Compound	Symmetry	System	Functional	Result
Rb<sub>2</sub>Cu(H<sub>2</sub>P<sub>2</sub>O<sub>7</sub>)<sub>2</sub>·2H<sub>2</sub>O	P-1, No. 2	-	r2SCAN	lattice vibrational free energy at 50 K 142 meV/atom; lattice vibrational free energy at 100 K 139 meV/atom; lattice vibrational free energy at 200 K 130 meV/atom; lattice vibrational free energy at 298 K 116 meV/atom; lattice vibrational free energy at 600 K 43 meV/atom; lattice vibrational free energy at 1000 K -98 meV/atom
spinel In<sub>2</sub>MnO<sub>4</sub>	-	at T = 600 K	r2SCAN+U	median free path ℓ of the phonons that carry heat 92 nm; median group velocity v<sub>g</sub> of the heat carriers 2.9 km/s; thermal-conductivity-weighted median phonon lifetime 23 ps